Task: estimate the DFT-LDA result for Pt2ZrSc (space group Fm-3m) (compare: mixture).
Answer: volume in LDA 17.37 Å³ per atom and formation energy in LDA -1.079 eV per atom